{"formula": "AlCsInO4Rb", "sg": "No. 10", "xc": "DFT (r2SCAN)", "remark": "without LO-TO splitting", "highest zone-center phonon [cm-1]": 540}
{"formula": "As4Cd2SiSn", "sg": "No. 121", "case": "uniaxial [100] strain of +1.2%", "xc": "DFT (r2SCAN)", "lattice constant c [Å]": 12.24, "density [g/cm³]": 5.326, "mean distance to the nearest neighbour [Å]": 2.480, "shortest distance from As to its first shell of neighbours [Å]": 2.384, "longest distance from As to its first shell of neighbours [Å]": 2.671, "mean transverse strain [%]": -0.428}
{"formula": "Sr2MnO2F2", "sg": "I4/mmm", "xc": "MS-B86bl", "remark": "not the ground state", "largest spin moment on one atom [μB]": 2.804}
{"formula": "Ba2LaO6Ru", "sg": "No. 2", "xc": "r2SCAN+D3(BJ)-ATM", "remark": "not the ground state", "magnetic moment [μB/atom]": 0.30}